First-principles data

tetragonal Cd1 Te2 Zn1 (P-4m2) / PBEsol+D3(BJ) / volume 29.8 Å³ per atom
tetragonal Al1 Ga1 Sb2 (P-4m2) / MACE-MPA-0+D3(BJ) (machine-learned potential) / volume 28.8 Å³ per atom
monoclinic O4 Si1 Ti1 (P2), +3% axial strain in the [001] direction / r2SCAN+D3(BJ) / volume 15.0 Å³ per atom
orthorhombic Ge1 O8 Si3 (Cmmm) / DFT-PBEsol / volume 8.2 Å³ per atom